Formula, System, Method, Remark, Result
nucleophilic cleavage by F⁻ of the Si–N bond in the Si(NH2)F2-NH2 cluster model of Si3N4 in aqueous media, "3 additional explicit H₂O, etchant at 1 mol L⁻¹, associative reaction path", ωB97M-V/C-PCM//B3LYP-D4, this method missed its lab check, "G_rel of the reactant complex (RC) at 25 °C, with the infinitely separated reactants set to zero 42.8 kJ mol⁻¹; Gibbs free energy of the first transition state (Si-O bond formation) relative to the separated reactants at 25 °C 43.3 kJ mol⁻¹; ΔG(INT1, adduct) at 25 °C relative to separated reactants 31.7 kJ mol⁻¹; ΔG‡ of TS2 (2 H transfers) measured from the separated reactants at 25 °C 48.4 kJ mol⁻¹; relative Gibbs energy of the adduct INT2 (25 °C, separated reactants as zero) 20.3 kJ mol⁻¹; relative free energy ΔG of the adduct INT3 at 25 °C with the separated reactants as reference -11.2 kJ mol⁻¹"
aqueous cleavage of the Si-N bond of Si(NH2)2-NH in the ring Si(NH2)2NH(SiH2NH) (a cluster model of silicon nitride) by F⁻, "3 additional explicit H₂O, etchant at 1 mol L⁻¹, associative reaction path", PBE0-D3(BJ)/SMD//B3LYP-D4, this method missed its lab check, "G_rel of the reactant complex (RC) at 25 °C, with the infinitely separated reactants set to zero 27.8 kJ mol⁻¹; Gibbs free energy of the first transition state (Si-F bond formation) relative to the separated reactants at 25 °C 57.3 kJ mol⁻¹; ΔG(INT1, adduct) at 25 °C relative to separated reactants 20.1 kJ mol⁻¹; Gibbs free energy change from the isolated reactants to the second transition state (hydrogen transfer) at 25 °C 25.2 kJ mol⁻¹; relative Gibbs energy of the adduct INT2 (25 °C, separated reactants as zero) 20.5 kJ mol⁻¹; relative free energy of the product complex (PC) at 25 °C, with the sum of the isolated reactants set to zero -51.0 kJ mol⁻¹"
aqueous cleavage of the B-O bond of B(OH)2-OPO(OH)2 (a cluster model of borophosphosilicate glass) by HF2⁻, "3 additional explicit H₂O, etchant at 1 mol L⁻¹, associative reaction path", ωB97M-V/SMD//B3LYP-D4, this method missed its lab check, "G_rel of the reactant complex (RC) at 25 °C, with the infinitely separated reactants set to zero -28.6 kJ mol⁻¹; first transition-state free energy with respect to infinitely separated reactants (boron–fluorine bond formation and hydrogen transfer, 25 °C) 4.5 kJ mol⁻¹; ΔG of the adduct intermediate with respect to the separate reactants at 25 °C -28.8 kJ mol⁻¹; relative free energy of TS2 at 25 °C (B-O cleavage, separated reactants taken as zero) -14.0 kJ mol⁻¹; relative free energy of the product complex (PC) at 25 °C, with the sum of the isolated reactants set to zero -37.1 kJ mol⁻¹"
"aqueous cleavage of the Si-C bond of Si(OH)3-CH2OH (a cluster model of a low-k film, as made or after a plasma) by F⁻", "3 additional explicit H₂O, etchant at 1 mol L⁻¹, associative reaction path", LC-ωPBE-D3(BJ)/SMD//B3LYP-D4, this method missed its lab check, "G_rel of the reactant complex (RC) at 25 °C, with the infinitely separated reactants set to zero 18.6 kJ mol⁻¹; Gibbs free energy of the first transition state (Si-F bond formation) relative to the separated reactants at 25 °C 45.7 kJ mol⁻¹; ΔG of the adduct intermediate with respect to the separate reactants at 25 °C 32.2 kJ mol⁻¹; free energy of the second transition state (Si–C bond breaking and hydrogen transfer) relative to the isolated reactants at 25 °C 157.6 kJ mol⁻¹; relative free energy of the product complex (PC) at 25 °C, with the sum of the isolated reactants set to zero -75.0 kJ mol⁻¹"
reaction of HF with Si(NH2)3–NHCH3 (model compound for SiCN) that cleaves the Si–N linkage in aqueous solution, "3 additional explicit H₂O, etchant at 1 mol L⁻¹, associative reaction path", DLPNO-CCSD(T)/CBS//B3LYP-D4 plus ωB97M-V/SMD solvation, this method missed its lab check, "G_rel of the reactant complex (RC) at 25 °C, with the infinitely separated reactants set to zero -8.7 kJ mol⁻¹; Gibbs free energy of the first transition state (Si-F bond formation) relative to the separated reactants at 25 °C 4.7 kJ mol⁻¹; ΔG of the adduct intermediate with respect to the separate reactants at 25 °C -55.7 kJ mol⁻¹; relative free energy of TS2 at 25 °C (Si-N cleavage, separated reactants taken as zero) -29.1 kJ mol⁻¹; relative free energy of the product complex (PC) at 25 °C, with the sum of the isolated reactants set to zero -97.9 kJ mol⁻¹"
the aqueous cleavage of the Si-Si bond of Si(SiH3)(OH)2-SiH3 (a cluster model of silicon) by water (helped by NH3), "3 further explicit waters, etchant at 1 mol/L, associative path", LC-ωPBE-D3(BJ)/SMD//B3LYP-D4, this method missed its lab check, "G_rel of the reactant complex (RC) at 25 °C, with the infinitely separated reactants set to zero 12.3 kJ mol⁻¹; first transition-state free energy with respect to infinitely separated reactants (silicon–oxygen bond formation and hydrogen transfer, 25 °C) 50.7 kJ mol⁻¹; ΔG of the adduct intermediate with respect to the separate reactants at 25 °C 43.7 kJ mol⁻¹; relative free energy of the product complex (PC) at 25 °C, with the sum of the isolated reactants set to zero -79.0 kJ mol⁻¹"
the aqueous cleavage of the Si-N bond of Si(OH)2-NH in the ring Si(OH)2NH(SiH2NH) (a cluster model of silicon nitride) by HF, "3 further explicit waters, etchant at 1 mol/L, direct path with no adduct", PBE0-D3(BJ)/SMD//B3LYP-D4, this method missed its lab check, "G_rel of the reactant complex (RC) at 25 °C, with the infinitely separated reactants set to zero 2.3 kJ mol⁻¹; G(TS) − G(separated reactants) at 25 °C for forming Si-F and breaking Si-N 27.6 kJ mol⁻¹; relative free energy of the product complex (PC) at 25 °C, with the sum of the isolated reactants set to zero -105.5 kJ mol⁻¹"
"GeH3-SnH3 + H2O2 reaction in water (Ge–Sn bond oxidation, cluster model of GeSn)", "+3 explicit H2O, 1 M etchant, 1-step oxidation", PBE0-D3(BJ)/SMD//B3LYP-D4, this method missed its lab check, "G_rel of the reactant complex (RC) at 25 °C, with the infinitely separated reactants set to zero 26.0 kJ mol⁻¹; Gibbs energy of activation Δ‡G at 25 °C referenced to the separated reactants (Ge–O and Sn–O bond making, Ge–Sn and O–O bond breaking) 148.1 kJ mol⁻¹; relative free energy of the product complex (PC) at 25 °C, with the sum of the isolated reactants set to zero -301.3 kJ mol⁻¹"
Si–Cl cleavage step in the wet etching of SiO2 containing residual Cl by aqueous HF2⁻ (cluster model Si(OSiH3)(OH)2-Cl), "3 additional explicit H₂O, etchant at 1 mol L⁻¹, associative reaction path", LC-ωPBE-D3(BJ)/SMD//B3LYP-D4, this method missed its lab check, "G_rel of the reactant complex (RC) at 25 °C, with the infinitely separated reactants set to zero 7.1 kJ mol⁻¹; Gibbs free energy of the first transition state (Si-F bond formation) relative to the separated reactants at 25 °C 36.8 kJ mol⁻¹; ΔG of the adduct intermediate with respect to the separate reactants at 25 °C 9.5 kJ mol⁻¹; relative free energy of TS2 at 25 °C (Si-Cl cleavage, separated reactants taken as zero) 17.3 kJ mol⁻¹; relative free energy of the product complex (PC) at 25 °C, with the sum of the isolated reactants set to zero -42.7 kJ mol⁻¹"
"aqueous cleavage of the Si-H bond of Si-H at a corner of a ten-atom cage cut from silicon and capped with H, as on a (111) face (a cluster model of silicon) by F⁻", "3 additional explicit H₂O, etchant at 1 mol L⁻¹, associative reaction path", PBE0-D3(BJ)/SMD//B3LYP-D4, this method missed its lab check, "G_rel of the reactant complex (RC) at 25 °C, with the infinitely separated reactants set to zero 32.1 kJ mol⁻¹; Gibbs free energy of the first transition state (Si-F bond formation) relative to the separated reactants at 25 °C 64.1 kJ mol⁻¹; ΔG(INT1, adduct) at 25 °C relative to separated reactants 57.8 kJ mol⁻¹; relative free energy of TS2 at 25 °C (Si-H cleavage, separated reactants taken as zero) 135.9 kJ mol⁻¹; relative free energy of the bond-cleaved second intermediate bearing a new group on its center (25 °C, sum of isolated reactants set to zero) 136.4 kJ mol⁻¹; free energy at 25 °C of the third activated complex (2 hydrogen transfers) with the separated reactants taken as zero 139.3 kJ mol⁻¹"
the aqueous oxidation of the Ge-Sn bond of GeH2(OH)-SnH3 (a cluster model of GeSn) by HO2⁻, "3 further explicit waters, etchant at 1 mol/L, one-step oxidation", ωB97M-V/SMD//B3LYP-D4, this method missed its lab check, "G_rel of the reactant complex (RC) at 25 °C, with the infinitely separated reactants set to zero 15.9 kJ mol⁻¹; Gibbs energy of the transition state relative to the separated reactants (Ge-O forms, Sn-O forms, Ge-Sn breaks, O-O breaks and H transfer, 25 °C) 68.2 kJ/mol; relative free energy of the product complex (PC) at 25 °C, with the sum of the isolated reactants set to zero -336.1 kJ mol⁻¹"
the aqueous cleavage of the Si-N bond of Si(OH)3-NH2 (a cluster model of silicon nitride) by water, "1 further explicit water, in pure water, associative path", ωB97M-V/C-PCM//B3LYP-D4, this method missed its lab check, "G_rel of the reactant complex (RC) at 25 °C, with the infinitely separated reactants set to zero 11.5 kJ mol⁻¹; Gibbs free energy of the first transition state (Si-O bond formation and 2 H transfers) relative to the separated reactants at 25 °C 72.3 kJ mol⁻¹; ΔG of the adduct intermediate with respect to the separate reactants at 25 °C -4.3 kJ mol⁻¹; relative free energy of TS2 at 25 °C (Si-N cleavage, separated reactants taken as zero) 0.4 kJ mol⁻¹; relative free energy of the product complex (PC) at 25 °C, with the sum of the isolated reactants set to zero -38.6 kJ mol⁻¹"